Calculated properties

* Ni$_7$Fe$_2$ (P-62m): r2SCAN meta-GGA DOS near E$_F$ (about ±0.4 eV) 0.862 states/eV per atom, spin polarization ratio near the Fermi energy -65.47 %, highest spin moment of any atom 3.012 Bohr magnetons
* Ir2Co3 (I4/mmm): HSE06 hybrid DFT (remark: doubtful: the run may have ended in a false, metastable or unconverged electronic or spin state) DOS near E$_F$ (about ±0.4 eV) 0.601 states/eV per atom, spin polarization ratio near the Fermi energy -22.34 %, highest spin moment of any atom 2.224 Bohr magnetons
* NiPt$_2$Fe (C2/m): r2SCAN meta-GGA DOS near E$_F$ (about ±0.4 eV) 0.640 states/eV per atom, spin polarization ratio near the Fermi energy -56.21 %, G$_{VRH}$ 103.7 GPa, Young's modulus E in the Hill approximation 270.7 GPa, highest spin moment of any atom 3.503 Bohr magnetons, Poisson's ratio (Hill) 0.305
* Sn6Ge5Si (P3m1), neutral Ge vacancy (site 1 of 5), 36-atom cell: HSEsol DOS near E$_F$ (about ±0.4 eV) 0.186 states/eV per atom
* Y$_8$As$_3$Te$_4$S (R-3m): GGA-PBEsol DOS near E$_F$ (about ±0.4 eV) 0.368 states/eV per atom
* NbMo2ReS8 (Pmm2), neutral Mo vacancy (site 1 of 2), 24-atom cell: rVV10 DOS near E$_F$ (about ±0.4 eV) 0.640 states/eV per atom
* Al$_7$Cu$_5$Zr (C2), neutral Cu-on-Al antisite defect (Cu$_\text{Al}$) (next to 6 Al and 4 Cu), 26-atom supercell: GGA-PBEsol DOS near E$_F$ (about ±0.4 eV) 0.269 states/eV per atom
* Mg2TaPd9 (P4/mmm), neutral Pd vacancy (site 1 of 4), 24-atom cell: r²SCAN+SOC DOS near E$_F$ (about ±0.4 eV) 0.653 states/eV per atom
* SnGe$_{13}$ (Imm2), neutral Ge vacancy (V$_\text{Ge}$) (site 3 of 7), 28-atom supercell: optB88-vdW (remark: doubtful: a label or description may not fit the structure that was computed) DOS near E$_F$ (about ±0.4 eV) 0.226 states/eV per atom
* PtIr$_3$Mo$_2$W$_2$ (Pmm2): r2SCAN meta-GGA DOS near E$_F$ (about ±0.4 eV) 0.546 states/eV per atom
* AlAu$_5$Mg (P4/mmm), In-on-Au substitution (In$_\text{Au}$) (12-fold site), sublattice concentration 1/20: r2SCAN meta-GGA (remark: doubtful) DOS near E$_F$ (about ±0.4 eV) 0.254 states/eV per atom
* alpha-AgMgSb, Ge-on-Sb substitution (Ge$_\text{Sb}$), sublattice concentration 1/8: HSE06 hybrid DFT DOS near E$_F$ (about ±0.4 eV) 0.176 states/eV per atom
* ordered Sn$_{0.1}$Ge$_{0.9}$ (Imm2): GFN1-xTB (tight binding) DOS near E$_F$ (about ±0.4 eV) 0.067 states/eV per atom
* Y4SbBi3 (P2/c): MS2 (remark: doubtful) DOS near E$_F$ (about ±0.4 eV) 0.148 states/eV per atom
* CaRhCu4 (F-43m), neutral Ca vacancy, 24-atom cell: r2SCAN meta-GGA DOS near E$_F$ (about ±0.4 eV) 0.411 states/eV per atom
* In$_2$S (R-3m), neutral S vacancy (V$_\text{S}$), 24-atom supercell: GGA-PBEsol DOS near E$_F$ (about ±0.4 eV) 0.370 states/eV per atom
* Ga4BiSb3 (P-43m): DFT-LDA DOS near E$_F$ (about ±0.4 eV) 0.067 states/eV per atom
* Ni$_3$Mo (P6$_3$/mmc), Re-on-Mo substitution (Re$_\text{Mo}$), sublattice concentration 1/6: HSE06 hybrid DFT DOS near E$_F$ (about ±0.4 eV) 0.718 states/eV per atom
* Sc3RuRh2Ga3 (P-62m), neutral Ga-on-Rh antisite, 27-atom cell: rMS-RPBEl DOS near E$_F$ (about ±0.4 eV) 0.634 states/eV per atom
* Rh5NiIn6 (P2/m): vdW-DF3-opt1 DOS near E$_F$ (about ±0.4 eV) 0.438 states/eV per atom
* In$_{12}$YCa$_3$ (P4/mmm), neutral Ca self-interstitial (Ca$_\text{i}$), 32-atom supercell: GGA-PBEsol DOS near E$_F$ (about ±0.4 eV) 0.455 states/eV per atom
* Zn$_6$ScY (P4/mmm): GGA-PBEsol DOS near E$_F$ (about ±0.4 eV) 0.298 states/eV per atom
* Cu$_{13}$Au$_2$ (P-1), Li-on-Au substitution (Li$_\text{Au}$), sublattice concentration 1/4: HISS DOS near E$_F$ (about ±0.4 eV) 0.222 states/eV per atom
* PtRh$_2$YB (P2/m): GAM DOS near E$_F$ (about ±0.4 eV) 0.124 states/eV per atom
* V$_3$TiC$_2$Ge$_2$ (P3m1): HSE06 hybrid DFT DOS near E$_F$ (about ±0.4 eV) 0.382 states/eV per atom
* famatinite-type Cu$_3$SbSe$_4$: r²SCAN+SOC DOS near E$_F$ (about ±0.4 eV) 0.332 states/eV per atom
* Co$_2$Nb (Fd-3m), Au-on-Nb substitution (Au$_\text{Nb}$), sublattice concentration 1/8: HSE06 hybrid DFT (remark: doubtful: the cells may be in different spin or electronic states, so their differences needn't come from the stated change) DOS near E$_F$ (about ±0.4 eV) 0.458 states/eV per atom, net spin magnetisation per cell 34.4 Bohr magnetons
* Ta5VC3 (P3m1), neutral Ta vacancy (site 3 of 5), 36-atom cell: r²SCAN+SOC DOS near E$_F$ (about ±0.4 eV) 0.389 states/eV per atom
* In$_2$Au$_4$Sb (P2$_1$/m), neutral In self-interstitial (In$_\text{i}$), 28-atom supercell: SG4 DOS near E$_F$ (about ±0.4 eV) 0.387 states/eV per atom
* IrTa (Pmma), Mn-on-Ir substitution (Mn$_\text{Ir}$) (site 1 of 2), sublattice concentration 1/12: DFT-LDA DOS near E$_F$ (about ±0.4 eV) 0.834 states/eV per atom
* Al$_2$Co$_3$Mn (P-3m1): HSE06 hybrid DFT DOS near E$_F$ (about ±0.4 eV) 0.432 states/eV per atom, spin polarization ratio near the Fermi energy -31.97 %, highest spin moment of any atom 3.568 Bohr magnetons
* Pd$_4$SiP (Fddd): vdW-DF-cx DOS near E$_F$ (about ±0.4 eV) 0.552 states/eV per atom